Computed values

compound  case  method  remark  O K-edge XANES onset energy at σ = 0.25 Mb [eV]  O K-edge absorption centroid position in the 528–548 eV window [eV]  O K-edge NEXAFS peak position (1st of 4) [eV]  E_peak (O K-edge XAS, 2nd of 4 peaks) [eV]  hν at O K-edge XAS peak 3 of 4 [eV]  O K-edge NEXAFS peak position (4th of 4) [eV]
amorphous InGaZnO₄ (a-InGaZnO₄)  O atom (neighbours In at 2.10 Å (which has 5 O), In at 2.22 Å (6 O), In at 2.24 Å (5 O), In at 2.39 Å (6 O)), pristine, quenched model 2, 1 eV broadening, energies calibrated against the measured ZnO peak  r²SCAN with half a core hole  such values missed their lab check; a learned potential made the glass  531.47  538.07  533.5  537.4  539.5  545.9